DFT results

Task: estimate the r2SCAN-D4//PBE0-D3(BJ) result for the gas-phase reaction BH2(SiH3) → BH + SiH4 (remark: not checked against measurements; the program warned about an electronic state).
Answer: reaction enthalpy at 298 K 345.1 kJ/mol

Q: What does ωB97M(2)//PBE0-D3(BJ) give for the gas-phase reaction SbH2(NiPr2) → SbH3 + iPrN=CMe2 (remark: not checked against measurements)?
A: The reaction enthalpy at 298 K is 44.6 kJ/mol.

Task: estimate the r2SCAN-D4//ωB97X-D3(BJ) result for the gas-phase protolysis Ru(EtCp)(dmpd) + CH3OH → Ru(CH3O)(dmpd) + EtCpH (EtCpH: 1-ethylcyclopentadiene, dmpd: 2,4-dimethylpentadienyl) (remark: the same calculation in ωB97M-V missed its lab check on transition metals' reaction enthalpies).
Answer: enthalpy of reaction at 298 K 186.4 kJ/mol

Task: estimate the RPBE//PBE0-D3(BJ) result for the gas-phase reaction Sc(Me-amd)3 → Sc(CH3NC(CH3)NCH2)(Me-amd) + HMe-amd (HMe-amd: N,N'-dimethylacetamidine, Me-amd: N,N'-dimethylacetamidinate) (remark: not checked against measurements).
Answer: reaction enthalpy at 298 K 223.8 kJ/mol

Q: What does r2SCAN-D4//PBE0-D3(BJ) give for the gas-phase reaction TaCl4(OMe) → TaHCl4 + HCHO (remark: not checked against measurements)?
A: The reaction enthalpy at 298 K is 249.4 kJ/mol.

Task: estimate the CCSD(T)//ωB97X-D3(BJ) result for the gas-phase formation of Ga(C2H5)2(SiH3) and C2H6 from Ga(C2H5)3 and SiH4 by silylation (remark: not checked against measurements).
Answer: enthalpy of reaction at 298 K -27.9 kJ/mol

Task: estimate the optB88-vdW//PBE0-D3(BJ) result for the gas-phase reaction IrF3 → IrF2 + F (remark: not checked against measurements).
Answer: reaction enthalpy at 298 K 354.3 kJ/mol

Task: estimate the ωB97M-V//PBE0-D3(BJ) result for the gas-phase reaction GaH2(NCO) → GaH + HNCO (remark: not checked against measurements).
Answer: reaction enthalpy at 298 K 142.1 kJ/mol, reaction Gibbs free energy at 298 K and 1 bar 104 kJ/mol, reaction Gibbs free energy at 500 K and 1 bar 77 kJ/mol and reaction Gibbs free energy at 700 K and 1 bar 50 kJ/mol

Q: What does CCSD(T)//PBE0-D3(BJ) give for the gas-phase reaction Si(OMe)3(OEt) → Si(OH)(OMe)3 + C2H4 (remark: not checked against measurements)?
A: The reaction enthalpy at 298 K is 51.5 kJ/mol.

Q: What does PBE0-D3(BJ) give for the gas-phase reaction V(OEt)4 → VH(OEt)3 + MeCHO (remark: not checked against measurements)?
A: The reaction enthalpy at 298 K is 201.9 kJ/mol and the reaction entropy at 298 K and 1 bar is 185 J/(mol K).

Q: What does PW6B95-D3(BJ)//ωB97X-D3(BJ) give for the gas-phase abstraction Ir(MeCp)(chd) + H → Ir(cyclo[C(CH2)CHCHCHCH])(chd) + H2 (chd: 1,3-cyclohexadiene) (remark: the same calculation in ωB97M-V missed its lab check on transition metals' reaction enthalpies)?
A: The enthalpy of reaction at 298 K is -52.7 kJ/mol.

Q: What does r2SCAN-D4//ωB97X-D3(BJ) give for the gas-phase formation of Nb(SiH3)Cl4 and HCl from NbCl5 and SiH4 by silylation (remark: not checked against measurements)?
A: The enthalpy of reaction at 298 K is 106.7 kJ/mol.

Task: estimate the r2SCAN+rVV10//PBE0-D3(BJ) result for the gas-phase reaction CH3CHNC(CH3)NC(CH2)CH3 → CH3CHNCNC(CH2)CH3 + CH3 (remark: not checked against measurements).
Answer: reaction enthalpy at 298 K 288.3 kJ/mol

Task: estimate the r2SCAN-D4//PBE0-D3(BJ) result for the gas-phase reaction GaEt3 → GaHEt2 + C2H4 (remark: not checked against measurements).
Answer: reaction enthalpy at 298 K 115.8 kJ/mol

Task: estimate the r2SCAN+rVV10//PBE0-D3(BJ) result for the gas-phase reaction Hf(CH3O)(MeCp)2(CH3) → Hf(CH3O)(MeCp)(CH3) + MeCp (remark: not checked against measurements).
Answer: reaction enthalpy at 298 K 374.3 kJ/mol

Q: What does rev-vdW-DF2//PBE0-D3(BJ) give for the gas-phase reaction Hacac → CH3C(OH)CHCO + CH3 (Hacac: acetylacetone (enol))?
A: The reaction enthalpy at 298 K is 368.2 kJ/mol.